{"compound": "model native oxide of Mo: a-MoO3, 4.1 OH nm⁻²", "system": "reaction BuSH → SBu* + H* (by S-H scission; BuSH = butanethiol), 1.46 nm² cell, gas at 10 Pa", "method": "transition-state theory on rev-vdW-DF2//r2SCAN+rVV10", "remark": "this method missed its lab check on sticking probabilities; an upper limit; from a constrained structure, not a true saddle; one patch of a glass that a learned potential made; other bonds change too; the product can fall back, so it assumes a further step that takes 1 s; with estimated vibrations", "log₁₀ of the net reaction rate per surface site (s⁻¹) at 150 °C, side reactions ignored": -15.6, "log₁₀ of the net reaction rate per surface site (s⁻¹) at 250 °C, side reactions ignored": -15.4, "log₁₀ of the net reaction rate per surface site (s⁻¹) at 350 °C, side reactions ignored": -15.2, "log₁₀ of the net reaction rate per surface site (s⁻¹) at 450 °C, side reactions ignored": -15.1}
{"compound": "GaN(0001), with three Cl for every four top Ga atoms", "system": "one impact of a neutral 25 eV Ne atom, incident along the normal, on a line that passes 1.42 Å from Cl 1.8 Å above the top and 0.16 Å from Ga 0.1 Å below the top, slab at 0 K, depths below the host's highest atom, negative above it", "method": "r2SCAN molecular dynamics", "remark": "one trajectory, not a mean", "projectile d_NN (t = 0.8 fs) [angstrom]": 3.21, "projectile d_NN (t = 5 fs) [angstrom]": 2.65, "projectile d_NN (t = 9.3 fs) [angstrom]": 2.13, "projectile d_NN (t = 13.7 fs) [angstrom]": 1.76, "projectile d_NN (t = 18.5 fs) [angstrom]": 1.74, "projectile d_NN (t = 23.5 fs) [angstrom]": 1.76}
{"compound": "HfAl2O5 (amorphous)", "system": "reaction Hf-O + H2O → Hf-OH + H-O of one molecule with one Hf-O bond, at one 2 Å bond picked as typical, with the attacked Hf bonded to 7 O, and the leaving O to 1 Al and 2 Hf at angles of 103° and 121° to the bond, in the product", "method": "r2SCAN+rVV10", "remark": "a learned potential made the glass; other bonds change too; the attacked bond doesn't fully break", "internuclear distance r between the attacked hafnium and the leaving oxygen [angstrom]": 2.25, "Hf–O distance (attacked atom to the molecule's O) [angstrom]": 2.07, "distance d(O–H) between the molecule's O and the H being transferred [angstrom]": 3.39, "distance between the leaving O and the transferred H [angstrom]": 0.99}
{"compound": "AlHMe2 adsorbed on Ru(0001), with a full layer of H in fcc hollows", "system": "coverage 0.99 per nm², intact", "method": "vdW-DF2", "remark": "not checked against measurements; counts from the monomer, though the vapour can be largely dimers; a bond of the surface opens", "ΔE_ads (negative means binding) [eV]": -0.75}
{"compound": "a bilayer of α-In2Se3-type In2S3 (fourfold side down) on α-In2Se3-type In2S3 (fourfold side up) in AcBbA CbBaC stacking", "system": "sites lettered from the bottom, anions in capitals", "method": "LDA", "remark": "not checked against measurements; a layer's own planes slip at some shifts, so it may keep its form only by symmetry", "valence-band maximum (VBM) vs. vacuum above the slab [eV]": -7.166, "conduction band minimum relative to the top vacuum level [eV]": -6.270}
{"compound": "zinc-blende GaAs", "system": "substitutional Li impurity at the Ga site, with the pure elements as reservoirs", "method": "r2SCAN with HSE06 band edges", "remark": "not checked against measurements", "formation energy with the Fermi level at midgap [eV]": 0.75, "favored charge state for the Fermi level at the gap center [e]": -2}
{"compound": "gaseous ClNO2", "system": "name: nitryl chloride", "method": "ωB97M-V without VV10//ωB97X-D3(BJ)", "μ [D]": 0.82}
{"compound": "gas-phase reaction GaEt3(NH2Me) → GaEt3 + MeNH2", "method": "ωB97M-V//PBE0-D3(BJ)", "remark": "this method missed its lab check", "BDE at 298 K [kJ mol⁻¹]": 80.3, "ΔG_r at 298 K and 1 bar [kJ mol⁻¹]": 31, "ΔG_r at 500 K and 1 bar [kJ mol⁻¹]": -2, "ΔG_r at 700 K and 1 bar [kJ mol⁻¹]": -35}
{"compound": "amorphous Si3N4 with 4.3 NH2 and 4.3 NH per nm²", "system": "reaction N-H* + Ta(NtBu)(NMe2)3 → N-Ta(NHtBu)(NMe2)3* (Ta(NtBu)(NMe2)3 = (tert-butylimido)tris(dimethylamido)tantalum), 1.16 nm² cell", "method": "HSE06-D3(BJ)//r2SCAN+rVV10", "remark": "r2SCAN+rVV10 missed its lab check on barriers; crowded by its periodic images; its edge-sharing tetrahedra may be unusually reactive; one patch of a glass that a learned potential made; the slab has a lower form", "E_a from the adsorbed state [eV]": 0.75}
{"compound": "an isolated pair of neutral Ge and Pb atoms", "system": "lowest electronic state found, head-on collision, by centre-of-mass energy", "method": "scalar-relativistic Hartree-Fock", "remark": "not checked against measurements", "internuclear separation at closest approach for E = 300 eV [angstrom]": 0.938, "internuclear separation at closest approach for E = 1000 eV [angstrom]": 0.693, "internuclear separation at closest approach for E = 3000 eV [angstrom]": 0.508}
{"compound": "interstitial H in non-crystalline Ga-Zn oxide of metal ratio Ga:Zn = 5:1", "system": "mean over sites", "method": "HISS + transition-state theory with r2SCAN prefactors", "remark": "a learned potential made the glass; not checked against measurements", "log10 of the proton hop rate (s⁻¹) to another O, lowest-barrier hop, charge state +1, 100 °C": 3.9, "log10 of the proton hop rate (s⁻¹) to another O, lowest-barrier hop, charge state +1, 250 °C": 6.5, "log10 of the proton hop rate (s⁻¹) to another O, lowest-barrier hop, charge state +1, 400 °C": 7.9}
{"compound": "RuAl", "space_group": "Pm-3m, no. 221", "system": "suspended (111)-oriented film, 1.12 nm in thickness,, 13 atomic layers, both faces Al-terminated, with 6.5 H atoms/nm² adsorbed in an ordered layer on the top face", "method": "PBEsol on rescaled r2SCAN geometries", "remark": "this method missed its lab check on elements' work functions", "work function Φ averaged over both faces [eV]": 4.57}
{"compound": "c-Si", "system": "S on a lattice site paired with interstitial F, charge +1, atom: S with 3 Si at 2.29 to 2.30 Å and 1 F at 2.46 Å, part of the defect", "method": "r2SCAN ΔSCF", "remark": "such values missed their lab check, which had only other elements; one k-point can split like atoms by about 0.3 eV", "initial-state component of the S 2p XPS chemical shift, referenced to sulfur substituting for silicon in the 0 charge state [eV]": -0.15}
{"compound": "amorphous SiO2 with 4.1 OH/nm²", "system": "reaction O-H* + Si2H6 → O-SiH3* + SiH4, 1.45 nm² cell", "method": "ωB97M-V//r2SCAN+rVV10", "remark": "r2SCAN+rVV10 missed its lab check on barriers; a higher saddle may lie on the way; an unconfirmed saddle; one patch of a glass that a learned potential made; the slab has a lower form", "E_a from the adsorbed state [eV]": 1.98, "E_TS relative to the separated reactants [eV]": 1.42}
{"compound": "a free-standing (101) film of 5 cation layers cut from tetragonal (P42/nmc) ZrO2", "system": "indexed on a 3.6 × 3.6 × 5.2 Å cell, with 6 H2O taken up on each face per 45 Å² cell", "method": "r2SCAN+rVV10", "remark": "not checked against measurements", "average Bader charge on the cations of cation plane 1, counting inwards from the surface (mean of the two sides) [e]": 2.69, "average Bader charge on the cations of cation plane 2, counting inwards from the surface (mean of the two sides) [e]": 2.69, "average Bader charge on the cations of cation plane 3, counting inwards from the surface (mean of the two sides) [e]": 2.69}
{"compound": "decomposition of adsorbed Al(CH3CH(CH2)CH3)3Cl to adsorbed Al(CH3CH(CH2)CH3)3 and adsorbed Cl on CoAl(110) terminated by both Al and Co", "method": "RPBE//rev-vdW-DF2", "remark": "this method puts whole depositions too far uphill", "energy change of the surface reaction, each species adsorbed on its own [eV]": -0.32}
{"compound": "amorphous WO3 with 4.1 OH per nm² (a model of tungsten's native oxide)", "system": "reaction RuO4 → RuO4 (which only trades O with the surface, and is left with no bond to it), 1.46 nm² cell", "method": "r2SCAN+rVV10", "remark": "one patch of a glass that a learned potential made; the saddle covers only part of the step; the saddle may be that of another motion", "d_TS(Ru–O) of the bond formed in the reaction [angstrom]": 1.96, "d_TS(O–W) of the bond formed in the reaction [angstrom]": 1.93, "Ru–O separation at the saddle point for the bond that breaks [angstrom]": 1.95, "lower limit of the transition-state imaginary frequency [cm-1]": 48, "ZPE(TS) − ZPE(separated reactants) [eV]": 0.02}
{"compound": "W(100) without adsorbates", "system": "one impact of a neutral 25 eV He atom, incident along the normal, on a line that passes 1.08 Å from W at the top and 1.44 Å from W 1.5 Å below the top, slab at 0 K, depths below the host's highest atom, negative above it", "method": "r2SCAN molecular dynamics", "remark": "one trajectory, not a mean", "increase in potential energy at t = 0.4 fs [eV]": 0.03, "increase in potential energy at t = 2.2 fs [eV]": 0.10, "increase in potential energy at t = 4.1 fs [eV]": 0.29, "increase in potential energy at t = 6 fs [eV]": 1.13, "increase in potential energy at t = 8 fs [eV]": 6.06, "increase in potential energy at t = 10.2 fs [eV]": 6.40}
{"compound": "InGaZnO4 (R3m) with Sn on 4% of the In sites (4.9×10²⁰ cm⁻³)", "system": "crystal with Ga and Zn in separate layers, periodic array of neutral dopants, at the undoped r2SCAN lattice, no spin-orbit coupling", "method": "LAK on r2SCAN geometries", "remark": "the same calculation in HSE06 missed its lab check", "Fermi energy measured from the top of the valence band [eV]": 2.687, "absorption-edge blueshift [eV]": 0.712, "electron optical mass [mₑ]": 0.362, "bare free-carrier plasmon energy [eV]": 1.37}
{"compound": "solid SnO2", "space_group": "P42/mnm", "system": "etch reaction SnO2(s) + 4 CH3OH(g) → Sn(OCH3)4(g) + 2 H2O(g)", "method": "ωB97M-V//r2SCAN+rVV10", "remark": "only r2SCAN+rVV10 has a lab check's verdict", "overall reaction energy per removed atom [eV]": 2.17}
{"compound": "CCO adsorbed on CO-precovered Ir(111) with 3.9 CO per nm²", "system": "1.03 nm² cell", "method": "RPBE//rev-vdW-DF2", "remark": "the same calculation in rev-vdW-DF2 missed its lab check on clean surfaces", "energy of formation from CH4(g), H2O(g) and H2(g) [eV]": 3.70, "change in adsorption energy relative to the clean surface (positive = weaker binding) [eV]": 0.34}
{"compound": "gas-phase dissociation Sn(O)Me⁻ → SnMe⁻ + O", "method": "ωB97M-V//ωB97X-D3(BJ)", "remark": "not checked against measurements", "0 K dissociation energy [eV]": 5.01}
{"compound": "V_O with added S near the a-SiO2/a-InGaZnO4 interface (model 2)", "system": "0.5 Å into the amorphous InGaZnO4 from interface 2", "method": "HISS", "remark": "one site in one model; the defect moves or rebonds away from this site; a lower structure may be missing; not checked against measurements", "passivation reaction energy (negative if exothermic) exchanging atoms with orthorhombic S8 (Fermi level at mid-gap of amorphous InGaZnO4) [eV]": 2.08, "passivation reaction energy using H2S as the source and giving off H2 (negative for exothermic), with E_F at mid-gap of amorphous InGaZnO4 [eV]": 2.58}
{"compound": "the aqueous conversion of [Cd(C2H7NO)(H2O)4]²⁺ (octahedral, singlet, ligand bound by 1 alcohol OH and 1 amine N, protonated at coordinated alcohol O) to [Cd(C2H7NO)(H2O)5]²⁺ (octahedral, singlet, ligand bound by 1 amine N, protonated at alcohol O)", "system": "balanced by liquid water; ligand, in any protonation state: ethanolamine", "method": "r2SCAN-D4/SMD//B3LYP-D4 with no outer waters", "remark": "not checked against measurements", "ΔG° at 25 °C [kJ mol⁻¹]": 12.9}